With mTASK, we obtain for Au₂NiSc₃ (P3̄m1, #164) a mean density of states in a window of roughly ±0.4 eV centred on EF of 0.585 states/eV per atom.
With HSE06, we obtain for a neutral vacancy on the copper sublattice (next to 8 Pd and 4 Sn) in cabriite (SnCuPd₂) (32-atom cell) a mean density of states in a window of roughly ±0.4 eV centred on EF of 0.358 states/eV per atom.
With r2SCAN, we obtain for an aluminum dopant on a zinc site (site 1 of 3) in ordered Hg₀.₅Zn₀.₅Te (P1, #1) (1 in 6) a lattice parameter a of 4.491 angstrom, a unit-cell parameter b of 7.339 angstrom, a lattice parameter c of 12.00 angstrom, an average nearest-neighbor distance at the 4-coordinate dopant site of 2.668 angstrom and a change in average atomic volume of 1.637 %.
With rev-vdW-DF2, we obtain for V₃Te₂ (I4/mmm, #139) a mean density of states in a window of roughly ±0.4 eV centred on EF of 0.722 states/eV per atom.
Calculations on H4Hg2N2BrCl (Pmm2) with LDA (remark: doubtful: it includes the strain energy of another functional's geometry) yield an energy relative to the composition-weighted average of H₂HgNCl and H₂HgNBr in their Pmma forms of 3.475 meV per atom.
Calculations on a neutral vacancy on the strontium sublattice (site 2 of 3) in FeMn₂Sr₃O₉ (P3m1, #156) (45-atom cell) with HSE06 yield a mean density of states in a window of roughly ±0.4 eV centred on EF of 0.100 states/eV per atom, a spin polarisation in the vicinity of the Fermi level of 52.39 %, a total spin magnetic moment of the cell of 10 μ_B and a highest spin moment of any atom of 3.095 μ_B.
Calculations on a scandium dopant on a lanthanum site (8-fold site) in monoclinic La₂SiO₅ (1 in 8) with r2SCAN yield an energy of substitution of 1.49 eV.
With BLYP, we obtain for the (110) surface of LuAu4 (I4/m) (14.1 Å film) a mean density of states in a window of roughly ±0.2 eV centred on EF of 0.353 states/eV per atom.
With r2SCAN, we obtain for Ga₁₂K₁₁CsH₁₂ (C2/m, #12) (close pair) a shortest Cs–Cs distance of 3.663 angstrom.
Calculations on the (010) surface of CuCa₂Ge₂ (C2/m, #12) (6.5 Å film) with HSE06 yield a computed band gap of 0.00 eV.
With PET-OMat-S (machine-learned potential), we obtain for RhCoPt2 (R-3m) a lowest optical-branch frequency at the BZ center (negative for an imaginary mode) of 59.74 cm^-1.
With PBEsol+DMFT, we obtain for Co2GaGe2 (P-3m1) a largest screened d-shell local moment in the paramagnetic phase of 0.071 μ_B, a maximum short-time (τ = 0) d-shell moment of 1.345 μ_B and a quasiparticle mass renormalisation of 1.272.